Calculated properties

Calculations on a surface Y atom (bonded to 6 O; 1.0 Å below the surface's top heavy atom; one of 4 alike) of bare bixbyite Y2O3(111) with r2SCAN on r2SCAN+rVV10 geometries yield a Bader charge of Y (ground state) of 2.19 e, a Bader charge of Y (with the core hole, counting its charge) of 2.51 e and a range of the initial-state Y 3d5/2 shifts over the like atoms (highest less lowest) of 0.09 eV.